{"formula": "monoclinic SnPbSi4C3Ge3", "sg": "Cm", "xc": "DFT-r2SCAN", "remark": "doubtful: the cell and its end members may not have kept one structure", "ΔH_mix relative to Sn2Si4C3Ge3 (Cm) and Pb2Si4C3Ge3 (Cm) [meV atom⁻¹]": 55.77}